Within r2SCAN meta-GGA, U4Tc7Si6 (Im-3m) is found to have an elastic constant (C11) of 321 GPa, an elastic constant (C12) of 114 GPa and an elastic constant (C44) of 102 GPa.
Cr2As (P4/nmm) was studied in r2SCAN meta-GGA, where its elastic constant (C11) equals 133 GPa, its elastic constant (C12) equals 50.7 GPa, its elastic constant (C13) equals 51.3 GPa, its elastic constant (C33) equals 185 GPa, its elastic constant (C44) equals 44.2 GPa and its elastic constant (C66) equals 49.3 GPa.